monoclinic ZrO₂, space group P21/c, doped with erbium (6.25% of cation sites) and containing 1.56% compensating oxygen vacancies, stress-free, one quasi-random Zr30Er2O63 cell
functional: r2SCAN+rVV10
remark: not checked against measurements
relative energy (polar Pca2_1 phase = 0): -26.7 meV per formula unit

Zr-doped tetragonal HfO₂ (P42/nmc, 75% cation substitution) with dopants sequentially filling adjacent cation planes perpendicular to the a axis of the polar phase, stress-free, Zr24Hf8O64 cell
functional: HSE06 on r2SCAN+rVV10 geometries
remark: the same calculation in r2SCAN+rVV10 missed its lab check
relative energy (polar Pca2_1 phase = 0): 42.8 meV per formula unit

P21/c ZrO₂ co-doped with 6.25% La and 3.12% Ti on the cation sublattice, charge-compensated by vacancies on 1.56% of O sites, stress-free, one quasi-random Zr29La2TiO63 cell
functional: r2SCAN+rVV10
remark: not checked against measurements
relative energy (polar Pca2_1 phase = 0): -13.7 meV per formula unit

In,Nb:Hf₀.₅Zr₀.₅O₂, orthorhombic Pbcn, 12.5% In + 12.5% Nb on cation sites, stress-free, one quasi-random Hf12Zr12In4Nb4O64 cell
functional: DFT-PBEsol
remark: not checked against measurements
relative energy (polar Pca2_1 phase = 0): 41.5 meV per formula unit

monoclinic P21/c Hf₀.₅Zr₀.₅O₂ with 12.5% of the cation sites substituted by W and 6.25% left vacant for charge compensation, stress-free, one quasi-random Zr14Hf12W4O64 cell
functional: HSE06 on r2SCAN+rVV10 geometries
remark: not checked against measurements; the polar phase is strongly distorted
relative energy (polar Pca2_1 phase = 0): -61.2 meV per formula unit

vacancy-compensated Cd-doped ZrO₂ in the antipolar Pbca structure, 6.25% Cd on cation sites, 3.12% V_O on O sites, stress-free, one quasi-random Zr30Cd2O62 cell
functional: DFT-r2SCAN
remark: not checked against measurements
relative energy (polar Pca2_1 phase = 0): -12.6 meV per formula unit

(La, Sc)-codoped Hf₀.₅Zr₀.₅O₂ in the antipolar Pbca structure (3.12% and 3.12% cation substitution, respectively, with compensating vacancies at 1.56% of O sites), stress-free, one quasi-random Hf15Zr15LaScO63 cell
functional: DFT-PBEsol
remark: not checked against measurements
relative energy (polar Pca2_1 phase = 0): -12.4 meV per formula unit

Hf₀.₅Zr₀.₅O₂ with the monoclinic P21/c structure and 3.12% cationic substitution by Ti, stress-free, one quasi-random Zr16Hf15TiO64 cell
functional: HSE06 on r2SCAN+rVV10 geometries
remark: not checked against measurements
relative energy (polar Pca2_1 phase = 0): -67.0 meV per formula unit

monoclinic (P21/c) Hf0.5Zr0.5O2 with Yb on 18.8% of the cation sites and compensating vacancies on 4.69% of the O sites, stress-free, one quasi-random Hf13Zr13Yb6O61 cell
functional: DFT-PBEsol
remark: not checked against measurements; the polar phase is strongly distorted; the monoclinic phase is strongly distorted
relative energy (polar Pca2_1 phase = 0): -25.3 meV per formula unit

tetragonal (P42/nmc) HfO2 with Si on 3.12% of the cation sites and uncompensated vacancies on 3.12% of the O sites, stress-free, one quasi-random Hf31SiO62 cell
functional: HSE06 on r2SCAN+rVV10 geometries
remark: the same calculation in r2SCAN+rVV10 missed its lab check
relative energy (polar Pca2_1 phase = 0): 30.1 meV per formula unit

tetragonal (P42/nmc) Hf₀.₅Zr₀.₅O₂ co-doped with Gd on 3.12% and Ga on 3.12% of the cation sites, with compensating vacancies on 1.56% of the O sites, stress-free, one quasi-random Hf15Zr15GdGaO63 cell
functional: r2SCAN+rVV10
remark: this method missed its lab check
relative energy (polar Pca2_1 phase = 0): 13.1 meV per formula unit

monoclinic (P21/c) HfO2 with Y on 6.25% of the cation sites and compensating vacancies on 1.56% of the O sites, stress-free, one quasi-random Hf30Y2O63 cell
functional: DFT-PBEsol
remark: not checked against measurements
relative energy (polar Pca2_1 phase = 0): -49.6 meV per formula unit

tetragonal (P42/nmc) ZrO2 with Ga on 12.5% of the cation sites and compensating vacancies on 3.12% of the O sites, stress-free, one quasi-random Zr28Ga4O62 cell
functional: DFT-PBEsol
remark: the same calculation in r2SCAN+rVV10 missed its lab check; the polar phase is strongly distorted; the tetragonal cell is distorted, and is tetragonal only on average
relative energy (polar Pca2_1 phase = 0): -35.2 meV per formula unit

non-polar orthorhombic (Pbcn) HfO2 with Si on 3.12% of the cation sites, stress-free, one quasi-random Hf31SiO64 cell
functional: r2SCAN+rVV10
remark: not checked against measurements
relative energy (polar Pca2_1 phase = 0): 44.1 meV per formula unit

Gd,Ta:Hf₀.₅Zr₀.₅O₂, orthorhombic Pbcn, 3.12% Gd + 3.12% Ta on cation sites, stress-free, one quasi-random Hf15Zr15GdTaO64 cell
functional: HSE06 on r2SCAN+rVV10 geometries
remark: not checked against measurements
relative energy (polar Pca2_1 phase = 0): 14.7 meV per formula unit

vacancy-compensated Ba-doped HfO₂ in the antipolar Pbca structure, 9.38% Ba on cation sites, 4.69% V_O on O sites, stress-free, one quasi-random Hf29Ba3O61 cell
functional: DFT-PBEsol
remark: not checked against measurements; a more distorted form of the stress-free polar phase is lower
relative energy (polar Pca2_1 phase = 0): -37.7 meV per formula unit

tetragonal (P42/nmc) Hf₀.₅Zr₀.₅O₂ co-doped with La on 6.25% and Sc on 6.25% of the cation sites, with compensating vacancies on 3.12% of the O sites, stress-free, one quasi-random Hf14Zr14La2Sc2O62 cell
functional: DFT-PBEsol
remark: the same calculation in r2SCAN+rVV10 missed its lab check; the polar phase is strongly distorted
relative energy (polar Pca2_1 phase = 0): -2.5 meV per formula unit

monoclinic HfO₂, space group P21/c, doped with bismuth (12.5% of cation sites) and containing 3.12% compensating oxygen vacancies, stress-free, one quasi-random Hf28Bi4O62 cell
functional: r2SCAN+rVV10
remark: not checked against measurements
relative energy (polar Pca2_1 phase = 0): -10.4 meV per formula unit

m-HfO₂ (space group P21/c) with uncompensated oxygen vacancies at 6.25% of oxygen sites, stress-free, Hf32O60 cell
functional: HSE06 on r2SCAN+rVV10 geometries
remark: not checked against measurements
relative energy (polar Pca2_1 phase = 0): -54.1 meV per formula unit

monoclinic Hf₀.₅Zr₀.₅O₂, space group P21/c, doped with barium (9.38% of cation sites) and containing 4.69% compensating oxygen vacancies, stress-free, one quasi-random Zr15Hf14Ba3O61 cell
functional: DFT (LDA)
remark: not checked against measurements; a more distorted form of the stress-free polar phase is lower
relative energy (polar Pca2_1 phase = 0): -20.6 meV per formula unit

nonpolar Pbcn phase of HfO₂ with 6.25% of the cations replaced by Gd, 3.12% by Ce and 1.56% of the O atoms removed for charge neutrality, stress-free, one quasi-random Hf29Gd2CeO63 cell
functional: DFT-r2SCAN
remark: not checked against measurements
relative energy (polar Pca2_1 phase = 0): 50.9 meV per formula unit

tetragonal (P42/nmc) ZrO₂ co-doped with Gd on 12.5% and Ge on 6.25% of the cation sites, with compensating vacancies on 3.12% of the O sites, stress-free, one quasi-random Zr26Gd4Ge2O62 cell
functional: r2SCAN+rVV10
remark: this method missed its lab check; the polar phase is strongly distorted
relative energy (polar Pca2_1 phase = 0): -52.8 meV per formula unit

tetragonal (P42/nmc) ZrO2 with Ti on 9.38% of the cation sites, stress-free, one quasi-random Zr29Ti3O64 cell
functional: r2SCAN+rVV10
remark: this method missed its lab check
relative energy (polar Pca2_1 phase = 0): 8.7 meV per formula unit

monoclinic (P21/c) Hf0.5Zr0.5O2 with Ga on 3.12% of the cation sites, Sc on 3.12% of the cation sites and compensating vacancies on 1.56% of the O sites, stress-free, one quasi-random Hf15Zr15GaScO63 cell
functional: r2SCAN+rVV10
remark: not checked against measurements
relative energy (polar Pca2_1 phase = 0): -38.0 meV per formula unit